DFT results

FeCo7 (Fm-3m)
functional: DFT-r2SCAN
modulus of rigidity (G): 93 GPa
Young's modulus E: 243 GPa

Y2InAl2 (#65)
functional: DFT-r2SCAN
cell volume per atom: 23 Å³ per atom

TlLaMo2O8 (#82)
functional: DFT-HSE06
cell volume per atom: 16 Å³ per atom

Ti3MoIr2(01-14) surface (#164)
functional: DFT-r2SCAN
work function φ: 3.8 eV

Zn4Te3Se (#121)
functional: DFT-HSE06
computed lowest direct bandgap: 2.22 eV
computed SOC-corrected band gap: 1.95 eV

ZrTiS6 (#6)
functional: optB86b-vdW
ρ: 3.51 g cm⁻³
ΔE vs. competing phases: 15 meV/atom

LaCoN3 (#12)
functional: DFT-HSE06
computed lowest direct bandgap: 1.80 eV

Mg3ZnO4 (#221)
functional: DFT-r2SCAN
formation energy per atom: -2.6 eV atom⁻¹

CaZnSi3O8 (P-1), interstitial Be
functional: r2SCAN, against HSE06's band edges
donor level below the CBM: 2.02 eV
deepest defect level measured from the nearest band edge: 2.02 eV

AgGaGeSe4(121) surface (#82)
functional: r2SCAN+rVV10
surface energy σ: 0.6 J m⁻²

Cu2ZnSiTe2S2 (#5), Cr_Si defect
functional: r2SCAN, against HSE06's band edges
acceptor ionization energy: 0.92 eV
deepest defect level measured from the nearest band edge: 0.86 eV
defect-related photoluminescence (PL) peak energy: 0.81 eV
classical capture barrier: 1.60 eV

YPd2In (Fm-3m)
functional: DFT-r2SCAN
cell volume per atom: 19 Å³ per atom

AgZnInTe3(001) surface (#8)
functional: r2SCAN+rVV10
surface energy σ: 0.5 J m⁻²

AgGeSiP3 (Cc)
functional: DFT-HSE06
computed lowest direct bandgap: 0.88 eV
computed SOC-corrected band gap: 0.55 eV

HfZr5Si4 (P4/m), (111) surface
functional: DFT-r2SCAN
work function φ: 4.1 eV

FeOCl-type titanium nitride iodide
functional: DFT-HSE06
computed energy gap: 0.5 eV

Zr4SiC2 (Cmcm)
functional: r2SCAN+rVV10
K_0: 171 GPa

Co7Ni3 (#38)
functional: DFT-r2SCAN
mean E_vac for a set of vacancies: 1.70 eV

HfAsSe (#71)
functional: r2SCAN+rVV10
modulus of rigidity (G): 76 GPa
Young's modulus E: 184 GPa

Hg3BeS4 (#121)
functional: DFT-HSE06
computed energy gap: 1.4 eV

CsNbSBr4 (C2), (100) surface
functional: band alignment (HSE06, as a correction to r2SCAN+rVV10)
min(CBO, VBO) with respect to rutile TiO2 (HSE06): -0.81 eV
energy barrier for hole transfer from rutile-phase TiO2 calculated with HSE06: -0.81 eV
electron barrier height Φ_e from rutile-phase TiO2 at the lowest-energy face calculated with HSE06: 0.13 eV

Mn5Co6Ga (Cmmm)
functional: DFT-r2SCAN
majority-minus-minority spin polarisation of the current: 97 %
minimum plasma frequency over all directions: 2.70 eV
plasma frequency maximized over polarization directions: 3.07 eV
ρλ product: 17.0 10⁻¹⁶ Ω m²
best-axis ρλ product: 14.7 10⁻¹⁶ Ω m²
ρλ along the worst axis: 19.4 10⁻¹⁶ Ω m²

Zr2CuAl (#225)
functional: DFT-r2SCAN
magnetic moment per atom: 0.0 Bohr magnetons per atom

orthorhombic BiSbSe3(100) surface (#62)
functional: r2SCAN+D4
ionization potential (IP): 5.5 eV